r2SCAN+rVV10 predicts that Ba3Nb2S7 [I4/mmm] has a mean Bader charge (Ba) of 1.52 e, a mean Bader charge (Nb) of 1.91 e and a mean Bader charge (S) of -1.20 e.

r2SCAN+rVV10 predicts that KHPo [Pm] has a mean Bader charge (K) of 0.79 e, a mean Bader charge (H) of -0.04 e and a mean Bader charge (Po) of -0.75 e.

r2SCAN+rVV10 gives RbScInTe3 [P21/m] a mean Bader charge (Rb) of 0.79 e, a mean Bader charge (Sc) of 1.69 e, a mean Bader charge (In) of 0.47 e and a mean Bader charge (Te) of -0.99 e.

r²SCAN gives LiCeNi₄ [F4̄3m, no. 216] a mean Bader charge (Li) of 0.85 e, a mean Bader charge (Ce) of 1.23 e and a mean Bader charge (Ni) of -0.52 e.